Computed values

When Be2Ge2Sb3P (C2) is calculated with HSEsol, the mean atomic volume is 22 A^3/atom.
We ran r²SCAN+rVV10, at 300 K with vibrations on Mg2HgCdS4 (I-42m) and found that its mean atomic volume at T = 300 K (r²SCAN, lattice vibrations included) is 23.97 A^3/atom.
We ran Boltzmann equation in the hybrid HSE06, with Mg's mass set to 175 on MgNi4O8 (R-3m) (temperature: 300, mass of: Mg, mass: 175.0) and found that its HSE06-BTE average phonon linewidth normalized by frequency at 300 K with mass substitution on one element is 0.80 %, its coherence fraction κC/κL at 300 K (HSE06 phonon BTE, one element's mass changed) is 2.14 %, its relative contribution of four-phonon processes to the scattering of heat-carrying modes at 300 K, from the HSE06 Boltzmann transport equation with the atomic mass of one element modified is 4.6 % and its phonon mean free path at 50% cumulative lattice thermal conductivity at 300 K (BTE, HSE06, one element's mass changed) is 35.1 nm.
We ran derived from AMSET without the carriers' screening of phonons (r²SCAN's bands fitted to HSE06's, with spin-orbit coupling), and from the phonons' Boltzmann equation (r²SCAN+rVV10) on Bi2TeS2 (R-3m) (temperature: 300) and found that its ZT_max (n-type, T = 600 K, κph scaled from 300 K) is 0.251.